DFT results

Crystal; Space group; Case; Method; Remark; Result
Al3 As2 In2 Sb3; R3m, No. 160; -; r²SCAN+D4; doubtful: it includes the strain energy of another functional's geometry; formation energy -0.30 eV per atom
Ag4 Eu1 Mg2 Sr5; I4/mmm, No. 139; -; r2SCAN meta-GGA; -; lowest optical phonon at the zone centre (negative if imaginary) 41.32 cm⁻¹
Al3 As1 Ga1 Sb3; P3m1, No. 156; under uniaxial strain of +2.4% in the [0001] direction, other dimensions fixed; DFT (PBEsol); without LO-TO splitting; highest zone-center phonon frequency 332 cm⁻¹
Mo4InB2P; P-6m2; -; MACE-MPA-0 (machine-learned potential); -; "elastic constant C44 84.83 GPa; Poisson's ratio (Hill average) 0.278; longitudinal speed of sound in a polycrystal 5.909 km/s; transverse speed of sound in a polycrystal 3.276 km/s; elastic Debye temperature 452.1 K"